DFT results

α-Ga2O3 (R-3c, rhombohedral), substitutional yttrium on the gallium site, charge state q = 0 by DFT (r2SCAN) -> distance from Y to O (the 3 nearest O) 2.11 Å, stretching force constant between Y and O (the 3 nearest O) 11.1 eV/Å², distance from Y to O (the 4th to 6th nearest O) 2.30 Å, stretching force constant between Y and O (the 4th to 6th nearest O) 3.6 eV/Å²